PBEsol + harmonic transition-state theory on rescaled r²SCAN geometries and vibrations run on additional C atom in a-W2N, mean over cells, no tunneling (remark: not checked against measurements; the glass itself settled at a site, which makes this unsure; a most stable site has a host atom moved to another place, and a lower one may have been missed; for H in metallic glasses such barriers are mostly above the measured ones; a learned potential made the glass; may be off by several orders of magnitude) finished: base-10 logarithm of the diffusivity in m²/s at 25 °C = -57.6, base-10 logarithm of the diffusivity in m²/s at 100 °C = -47.3, base-10 logarithm of the diffusivity in m²/s at 400 °C = -29.1
PBEsol run on polar orthorhombic (Pca21) HfO2 with Y on 3.12% of the cation sites and F on 1.56% of the anion sites, stress-free, one quasi-random Hf31YO63F cell, single domain, axis 1 the long one and 3 along the polarization as counted from fluorite (remark: not checked against measurements) finished: elastic tensor component C44 = 90 GPa, elastic tensor component C55 = 90 GPa, elastic tensor component C66 = 130 GPa